GaAs (gallium arsenide) (space group F-43m), Ni_Ga at the As-core Lomer edge dislocation, Burgers vector 1/2⟨110⟩, line along ⟨110⟩, glide plane (001), core structure: 5/7 ring, one defect per 16.0 Å of line / HSE06 on r2SCAN geometries (remark: not checked against measurements; includes the potential of a charged line, which depends on the cell; the crystal between the cell's cores is strongly sheared) / (-1/-2) transition level above the bulk valence band maximum for the defect at the dislocation core: 0.65 eV
GaP (gallium phosphide) (space group F-43m), Si_P at the Ga core of the 90° Shockley partial dislocation, Burgers vector 1/6⟨112⟩, line along ⟨110⟩, glide plane (111), core structure: glide set, with the double-period reconstruction, one defect per 15.4 Å of line / r2SCAN (remark: not checked against measurements) / charge transition level ε(0/-1) in the bulk, relative to the VBM: 0.08 eV
SiC (space group F-43m), H_i at the C-terminated core of the 30° Shockley partial, Burgers vector 1/6⟨112⟩, line along ⟨110⟩, glide plane (111), core structure: glide set, with its core atoms paired along the line, one defect per 12.3 Å of line / r2SCAN (remark: not checked against measurements) / (0/-1) transition level above the bulk valence band maximum for the defect at the dislocation core: 1.30 eV / charge transition level ε(+1/-1) in the bulk, relative to the VBM: 1.30 eV
Si (space group Fd-3m), Ag on Si's site at the Lomer edge dislocation, Burgers vector 1/2⟨110⟩, line along ⟨110⟩, glide plane (001), core structure: 5/7 ring, one defect per 15.4 Å of line / HSE06 on r2SCAN geometries (remark: not checked against measurements; the crystal between the cell's cores is strongly sheared) / charge transition level ε(-1/-2) in the bulk, relative to the VBM: 1.13 eV